Computed values

Formula	System	Theory	Remark	Largest displacement in the slab (as the H2O comes clear) [Å]
non-crystalline SiO2 with free OH, rearranged, then with added HCl at an areal density of 2.8 nm⁻²	recoil ejection of H2O from the surface, H2O given 1.018 eV along the outward surface normal as one unit, without covalent bonds to the substrate, O 0.83 Å beneath the top atom, 1.45 nm² cell, T = 0 K, one MD run	r2SCAN molecular dynamics	may be off, as the trajectory didn't conserve energy well; a learned potential made the glass	1.18